G0W0@r2SCAN, with r2SCAN's spin-orbit correction predicts that BaSr<sub>2</sub>O<sub>3</sub> (No. 164) (wavelength: 248, thickness: 2000, diameter: 80, bias: 5, gap: G0W0, bands: semilocal) has a calculated band gap energy E<sub>g</sub> of the photodiode material of 4.80 eV. HSE06, with r2SCAN's spin-orbit correction predicts that Ca2Ge3O8 (C2/m) (wavelength: 193, thickness: 2000, diameter: 80, bias: 5, gap: HSE06, bands: semilocal, electron mobility: 50) (remark: with an input set by hand) has a calculated band gap energy E<sub>g</sub> of the photodiode material of 5.06 eV. HSE06, with r2SCAN's spin-orbit correction gives Cs<sub>2</sub>SbBr<sub>5</sub> (No. 107) (wavelength: 200, thickness: 2000, diameter: 80, bias: 5, gap: HSE06, bands: semilocal) a calculated band gap energy E<sub>g</sub> of the photodiode material of 3.24 eV. HSE06, with r2SCAN's spin-orbit correction predicts that BiCdSe2Br (Pnma) has a calculated band gap energy E<sub>g</sub> of the photodiode material of 1.76 eV. HSE06, with r2SCAN's spin-orbit correction gives CaGeTe<sub>2</sub> (No. 166) (wavelength: 940, thickness: 800, diameter: 10, bias: 2.8, gap: HSE06, bands: hse06) a calculated band gap energy E<sub>g</sub> of the photodiode material of 1.86 eV. HSE06, with r2SCAN's spin-orbit correction predicts that chalcopyrite zinc germanium diarsenide (No. 122) has a calculated band gap energy E<sub>g</sub> of the photodiode material of 1.05 eV.